DFT results

Within Stillinger-Weber (force field), CdHgZnSe3 [P3m1] is found to have a shear modulus (Hill average) of 25.53 GPa, a Young's modulus (Hill average) of 66.70 GPa, an elastic constant C11 of 100.7 GPa, an elastic constant C12 of 42.25 GPa, an elastic constant C13 of 35.82 GPa and an elastic constant C33 of 89.09 GPa.